First-principles data

| formula | system | functional | remark | result |
|---|---|---|---|---|
| bare Mo(110) | reaction GaCl3 → Ga* + Cl* + Cl* + Cl* (in which further bonds part too), 1.12 nm² cell | RPBE//r²SCAN+rVV10 | not checked against measurements; other bonds change too | ΔE_rxn (separated reactants → adsorbed products, surface annealed) -3.30 eV |
| *SiH2CH3 → *SiHCH3 + *H over Ru(0001) | - | r²SCAN+rVV10//rev-vdW-DF2 | not checked against measurements; a bond is so stretched that an adsorbate may be little more than its pieces | reaction energy E_rxn, non-interacting separate adsorbates -0.13 eV |